Simulation summary

GGA-PBEsol run on bare β-Si3N4(0001), band of the rock of CH3 bonded to Si (the 3rd highest in wavenumber of 3 such; one mode per cell) at the reacting site after the step SiMe3(NMe2) → SiMe3* + NMe2*, 1.5 nm² cell (remark: not checked against measurements; the product may have lower forms; rough, from few k-points) finished: IR intensity per cell summed over both in-plane directions = 32 km/mol
GGA-PBEsol run on SiO2(101) (α-cristobalite, 4.9 single silanols/nm²), band of the bend of CH bonded to two C and Hf (mixed with the C-C stretch of CH bonded to two C and Hf; the 3rd highest in wavenumber of 5 such; 8 modes per cell) at the reacting site after the step O-Hf(C5H5)2Cl* + H2O → O-Hf(C5H5)2(OH)* + HCl (earlier: HfCp2Cl2 binds at O-H and loses Cl as HCl), cell area 1.6 nm² (remark: not checked against measurements; another conformer than in r2SCAN+rVV10; the product may have lower forms; rough, from few k-points) finished: IR intensity per cell summed over both in-plane directions = 57 km/mol
rev-vdW-DF2 run on Si (001) (2×1 phase, H-capped elsewhere), band of the Si-Cl stretch of Cl bonded to Si (one mode per cell) at the reacting site before the step Cl* + H* → HCl(g) (with one atom from each of two neighbouring top atoms that aren't dimerised (SiH-Cl and GeH-H); each site atom also has an outer H), cell area 2.4 nm² (remark: not checked against measurements) finished: IR band intensity per simulation cell (electric field along the surface normal) = 22 km/mol
GGA-PBEsol run on hydroxylated α-Al2O3(0001) (15.3 bridging OH/nm²), band of the C-C stretch of CH3 bonded to C (mixed with the C-C stretch of CH2 bonded to C and Si; one mode per cell) at the reacting site after the step O-H* + Si(nPr)Cl3 → O-Si(nPr)Cl2* + HCl, cell area 1.4 nm² (remark: not checked against measurements; the product may have lower forms; rough, from few k-points) finished: IR intensity per cell summed over both in-plane directions = 6.8 km/mol
r2SCAN+rVV10 run on bare Ir(111) surface, band of the umbrella of CH3 bonded to Al and Ir (one mode per cell) at the reacting site before the step Cl* + AlMe2* → AlMe2Cl (earlier: AlMe2Cl monomer dissociates at its bond to Cl), cell area 1.0 nm² (remark: not checked against measurements) finished: IR band intensity per simulation cell (electric field along the surface normal) = 0.3 km/mol
rev-vdW-DF2 run on bare Rh(111) surface, band of the twist of NH2 bonded to two Rh (2 modes per cell) at the reacting site after the step N2H4 → NH2* + NH2* (N2H4 dissociates at its N-N bond), cell area 1.0 nm² (remark: not checked against measurements; the product may have lower forms) finished: IR band intensity per simulation cell (electric field along the surface normal) = 0.0 km/mol
rev-vdW-DF2 run on m-HfO2(-111) surface without adsorbates, band of the umbrella of CH3 bonded to N (mixed with the antisymmetric deformation of CH3 bonded to Si; 4 modes per cell) at the reacting site after the step SiMe2(NMe2)2 → SiMe2(NMe2)* + NMe2*, cell area 1.3 nm² (remark: not checked against measurements; the product may have lower forms) finished: IR band intensity per simulation cell (electric field along the surface normal) = 1.3 km/mol
rev-vdW-DF2 run on bare Mo(110) surface, band of the bend of CH bonded to two C and Ru (mixed with the C-C stretch of CH bonded to two C and Ru; the 4th highest in wavenumber of 6 such; 2 modes per cell) at the reacting site after the step RuCp2 → Ru(C5H5)* + C5H5*, cell area 1.1 nm² (remark: not checked against measurements; the product may have lower forms) finished: IR band intensity per simulation cell (electric field along the surface normal) = 0.0 km/mol